Task: estimate the r2SCAN + SOC result for Li3Nb7O19 (P63/m).
Answer: energy separation of the spin-split valence bands 0.00 meV, spin-splitting coefficient α_VB 0.00 eV Å, SOC-induced conduction-band spin splitting 0.00 meV and CB spin-splitting coefficient α 0.00 eV Å

Task: estimate the r2SCAN+rVV10 result for Sr2CeThP4 (P2/m).
Answer: 11 component of the elastic stiffness tensor in Voigt notation 131 GPa, 12 component of the elastic stiffness tensor in Voigt notation 37.8 GPa, 13 component of the elastic stiffness tensor in Voigt notation 46.0 GPa, 22 component of the elastic stiffness tensor in Voigt notation 132 GPa, 23 component of the elastic stiffness tensor in Voigt notation 46.0 GPa and 33 component of the elastic stiffness tensor in Voigt notation 109 GPa

Q: What does r2SCAN+rVV10 give for Fr2LiSbCl6 (Fm-3m)?
A: The antimony 5s occupation number per atom is 2.0, the VBM-referenced center of mass of the occupied Sb 5s partial DOS is -7.08 eV, the antimony 5p occupation number per atom is 1.9, the chlorine 3p occupation number per atom is 5.6 and the VBM-referenced center of mass of the occupied Cl 3p partial DOS is -2.21 eV.

Q: What does r2SCAN shifted to the HSE06 gap give for CsRbGeF6 (P312)?
A: The n_o(589 nm) is 1.38 and the RI at 589 nm (along c) is 1.37.

Task: estimate the r2SCAN result for TiCuSb (I4/mmm).
Answer: unscreened plasma frequency 3.42 eV, Fermi velocity v_F (rms) 3.93 ×10⁵ m/s, interconnect figure of merit ρλ 17.3 ×10⁻¹⁶ Ω m², minimum plasma frequency 2.37 eV, maximum plasma frequency 3.84 eV and ρλ product along the best axis 14.3 ×10⁻¹⁶ Ω m²

Task: estimate the r2SCAN result for elemental silver.
Answer: unscreened plasma frequency 9.32 eV, Fermi velocity v_F (rms) 15.0 ×10⁵ m/s and interconnect figure of merit ρλ 8.54 ×10⁻¹⁶ Ω m²
As measured, it has a plasma energy of 9.2 eV (optical constants).

Task: estimate the r2SCAN+rVV10 shifted to the HSE06 gap result for RbLiBaCl4 (P21/m).
Answer: real part of the refractive index for E ∥ b at 589 nm 1.69, refractive index n at 589 nm for polarisation normal to (100) 1.69 and RI at 589 nm (along c) 1.71

Q: What does r2SCAN+rVV10 give for Y8PtP3Te4 (R-3m)?
A: The centroid of the occupied Te 5s PDOS (E_F = 0) is -12.23 eV, the tellurium 5p occupation number per atom is 4.6 and the centroid of the occupied Te 5p PDOS (E_F = 0) is -3.82 eV.

Q: What does r2SCAN give for Y2ScRh5Si2 (P4/mbm)?
A: The N(E_F) is 0.28 per eV per atom.

Q: What does r2SCAN give for LiMo6S8 (R-3)?
A: The molybdenum 4d occupation number per atom is 5.2, the centroid of the occupied Mo 4d PDOS (E_F = 0) is -2.83 eV, the sulfur 3p occupation number per atom is 4.5 and the centroid of the occupied S 3p PDOS (E_F = 0) is -3.91 eV.

Q: What does r2SCAN+rVV10 give for Rb2CdInBr5 (Cmc21)?
A: The energy above the convex hull is 75 meV per atom, the cohesive energy (E_coh) is 2.80 eV atom⁻¹ and the crystallographic density D_x is 4.17 g/cc.

Q: What does r2SCAN give for BaAg3Sn2 (C2/m)?
A: The absorption cross section per particle volume (C_abs/V) for a small sphere immersed in water, 400 to 700 nm is 19 μm²/μm³ and the absorption cross section per particle volume (C_abs/V) for a small sphere immersed in water, 700 to 1350 nm is 7.7 μm²/μm³.

Q: What does r2SCAN+U give for Sr2YMoO6 (P21/c)?
A: The yttrium 4d occupation number per atom is 1.3, the VBM-referenced center of mass of the occupied Y 4d partial DOS is -4.01 eV, the molybdenum 4d occupation number per atom is 3.5, the VBM-referenced center of mass of the occupied Mo 4d partial DOS is -4.97 eV, the oxygen 2p occupation number per atom is 5.0 and the VBM-referenced center of mass of the occupied O 2p partial DOS is -3.49 eV.

Q: What does r2SCAN+rVV10 give for La6IrSe5 (C2/m)?
A: The bulk resistivity times mean free path along the axis where the product is largest is 47.0 ×10⁻¹⁶ Ω m² and the transport spin polarisation is -32 %.

Q: What does r2SCAN give for Y6Ag2Ge (P-62m)?
A: The d(log moment)/d(log volume) is 0.36 and the incompressibility K is 58.3 GPa.

Task: estimate the HSE06 result for Sr5La5CuNi4O20 (P1).
Answer: calculated E_gap 0.58 eV